crystal	case	functional	remark	result
NiF2(110)	ligand transfer F* + AlCl(CH3)2 → Cl* + AlF(CH3)2, which hands Cl to a top Ni atom (originally bonded to 5 F), 1.20 nm² cell	rev-vdW-DF2//r²SCAN+rVV10	not checked against measurements	adsorption energy before reaction (negative if bound) -1.99 eV
α-cristobalite SiO2(101) with single silanols (one OH per surface Si) at 4.9 per nm²	reaction O-Mn(EtCp)* + HCOOH → O-Mn(O2CH)* + EtCpH (co-reactant's ligand exchange; following O-H* + Mn(EtCp)2 → O-Mn(EtCp)* + EtCpH; the grafted Mn is bonded to one O and one OH of the surface), in-plane supercell area 1.63 nm²	ωB97M-V//r²SCAN+rVV10	not checked against measurements	adsorption energy before reaction (negative if bound) -0.99 eV; reaction energy (from the separated reactants to the separated products) -0.36 eV; reaction energy (from the separated reactants to the adsorbed products, before desorption) -1.25 eV; desorption energy of the gaseous product 0.89 eV
m-HfO2(001), clean surface	etch step Cl2(g) → Cl (on 1 Hf and 1 O) + Cl (on 2 Hf), with the surface's Hf-O formed, and Hf-O parted (Cl2 breaking its Cl-Cl bond), 1.06 nm² slab cell	HSE06-D3(BJ)//r²SCAN+rVV10	not checked against measurements; the surface is metastable, as it has a lower form	adsorption energy before reaction (negative if bound) -0.70 eV; reaction energy (from the separated reactants to the product) -2.00 eV
chlorinated α-Al2O3(0001) (terminal Cl: 5.1 per nm², bridging OH: 5.1 per nm²)	reaction O-H* + SiH(NMe2)3 → O-SiH(NMe2)2* + HNMe2 (first ligand exchange), in-plane supercell area 1.37 nm²	HSE06-D3(BJ)//r²SCAN+rVV10	not checked against measurements	adsorption energy before reaction (negative if bound) -0.56 eV; reaction energy (from the separated reactants to the separated products) 0.84 eV; reaction energy (from the separated reactants to the separated products, at the best site found) -0.23 eV; reaction energy (from the separated reactants to the adsorbed products, before desorption) 0.40 eV; desorption energy of the gaseous product 0.44 eV
(0001) surface of β-Si3N4 covered with NH2 (6.0 nm⁻²) and NH (6.0 nm⁻²)	reaction N-H* + Ti(C5Me5)(OMe)3 → N-Ti(C5Me5)(OMe)2* + MeOH (first ligand exchange), A_cell = 1.50 nm²	r²SCAN+rVV10	not checked against measurements	adsorption energy before reaction (negative if bound) -0.93 eV; reaction energy (from the separated reactants to the separated products) 0.12 eV; reaction energy (from the separated reactants to the adsorbed products, before desorption) -0.39 eV; desorption energy of the gaseous product 0.51 eV
Si(100)-(2×1), with one Cl on each dimer atom	etch step (*O)(*Si)(*SiCl)SiCl + HCl(g) → (*O)(*Si)SiCl2 + *SiHCl (HCl breaking the Si-Si dimer bond; O inserted in one of its back bonds), 1.18 nm² cell	RPBE//r²SCAN+rVV10	not checked against measurements	adsorption energy before reaction (negative if bound) 0.04 eV; reaction energy (from the separated reactants to the product) 0.36 eV
otherwise H-covered 3C-SiC(001)-2×1	reaction C2H4(g) → C2H4* (addition to dangling bonds; one C atom bonds to each site) at the two atoms of one dimer (bare Si and bare Si), in-plane supercell area 1.52 nm²	r²SCAN+rVV10	not checked against measurements; its electronic state is in doubt; one of the step's bonds has already formed	adsorption energy before reaction (negative if bound) -1.22 eV
adsorbate-free AlN(11-20)	reaction SiH2Cl2(g) → SiH2Cl* + Cl* (dissociative adsorption; SiH2Cl goes to the N atom and Cl to the Al atom) at two bonded surface atoms (bare Al and bare N), A_cell = 1.07 nm²	rev-vdW-DF2//r²SCAN+rVV10	not checked against measurements	adsorption energy before reaction (negative if bound) -2.41 eV; reaction energy (from the separated reactants to the product) -2.78 eV
(-111)-oriented β-ZrF4 surface	ligand transfer F* + GaCl3 → Cl* + GaFCl2, which hands Cl to a top Zr atom (originally bonded to 6 F), 1.80 nm² slab cell	HSE06-D3(BJ)//r²SCAN+rVV10	not checked against measurements	adsorption energy before reaction (negative if bound) -1.13 eV; reaction energy (from the separated reactants to the separated products) 0.62 eV; reaction energy (from the separated reactants to the adsorbed products, before desorption) -0.52 eV; desorption energy of the gaseous product 1.14 eV
germanium (100) surface in the 2×1 reconstruction with one hydrogen atom at each end of every dimer	etch step (*Ge)2(*GeH)GeF + HF(g) → (*Ge)2GeF2 + *GeH2 (HF breaking the Ge-Ge dimer bond), A_cell = 1.28 nm²	HSE06-D3(BJ)//r²SCAN+rVV10	not checked against measurements	adsorption energy before reaction (negative if bound) -0.49 eV
adsorbate-free GaP(110)	etch step HF(g) → F (on 1 Ga) + H (on 1 P) (HF splitting its H-F bond, starting over Ga and P), 1.25 nm² slab cell	RPBE//r²SCAN+rVV10	not checked against measurements	adsorption energy before reaction (negative if bound) -0.27 eV; reaction energy (from the separated reactants to the product) -0.59 eV; energy of the same dissociation (from the separated reactants to its lowest product found, which may be bonded otherwise than in the equation) -0.79 eV
2×1-reconstructed Si0.5Ge0.5(100) surface, one Cl per dimer atom	etch step (*Ge)(*Si)GeCl2 + Cl(g) → (*Ge)GeCl3 + *Si• (Cl• breaking the Ge-Si back bond, from the Ge side; once the site has reacted with 1 Cl2), at a site where one Ge atom starts bonded to Cl at 2.18, Cl at 2.27, Si at 2.44, Ge at 2.53 Å, 1.22 nm² cell	rev-vdW-DF2//r²SCAN+rVV10	not checked against measurements; includes the strain of a crowded layer; one random arrangement of the alloy; without the halogen atom's spin-orbit coupling	adsorption energy before reaction (negative if bound) -0.54 eV
adsorbate-free Ru(10-10)	etch step HF(g) → F (on 1 Ru) + H (on 3 Ru) (HF breaking its H-F bond), 0.92 nm² slab cell	rev-vdW-DF2//r²SCAN+rVV10	not checked against measurements; its electronic state is in doubt; r2SCAN+rVV10's magnetism here may be an artefact	adsorption energy before reaction (negative if bound) -0.35 eV; reaction energy (from the separated reactants to the product) -1.00 eV
monoclinic ZrO2(-111) hydroxylated to 4.5 bridging OH/nm²	reaction O-AlMe(OiPr)* + H2O → O-Al(OH)(OiPr)* + CH4 (co-reactant's ligand exchange; following O-H* + AlMe2(OiPr) → O-AlMe(OiPr)* + CH4; the grafted Al is bonded to two O of the surface), A_cell = 1.33 nm²	rev-vdW-DF2//r²SCAN+rVV10	not checked against measurements; includes a rearrangement of the surface	adsorption energy before reaction (negative if bound) -1.13 eV
adsorbate-free InP(110)	reaction Bi(CH3)3(g) → Bi(CH3)2* + CH3* (dissociative adsorption; Bi(CH3)2 goes to the P atom and CH3 to the In atom) at two bonded surface atoms (bare In and bare P), A_cell = 1.47 nm²	rev-vdW-DF2//r²SCAN+rVV10	not checked against measurements	adsorption energy before reaction (negative if bound) -0.78 eV; reaction energy (from the separated reactants to the product) -1.31 eV
adsorbate-free Au(111)	reaction NH3 → NH2* + H* (dissociative adsorption), in-plane supercell area 1.16 nm²	RPBE//r²SCAN+rVV10	not checked against measurements	adsorption energy before reaction (negative if bound) -0.08 eV; reaction energy (from the separated reactants to the product) 1.89 eV; reaction energy (from the separated reactants to the product, at the best site found) 1.68 eV